First-principles data

Formula	Space group	Case	Functional	Remark	Result
FePt₆Cd	P4/mmm	-	SevenNet-l3i5 (machine-learned potential)	without LO-TO splitting	highest optical phonon frequency at Γ 217 cm^-1
Co₂NiAl	Fm3̄m	under uniaxial strain of +1.6% in the [111] direction	BEEF-vdW	-	DOS near EF (about ±0.2 eV) 0.803 states/eV per atom; mean magnitude of the group velocity on the Fermi surface 2.615 10⁵ m/s; degree of spin polarisation around EF -40.59 %; maximum atom-resolved spin moment 1.143 μ_B; strain energy 2.907 meV per atom; uniaxial stress (+ tensile, − compressive) 5.151 GPa
L11 PtCu	R-3m	-	r²SCAN+rVV10	-	DOS near EF (about ±0.2 eV) 0.393 states/eV per atom; mean magnitude of the group velocity on the Fermi surface 7.954 10⁵ m/s
Ge3Si4C3	Cm	at 8 GPa	GGA-PBEsol	doubtful: the k-mesh, or the interpolation on it, may be too coarse	DOS near EF (about ±0.2 eV) 0.125 states/eV per atom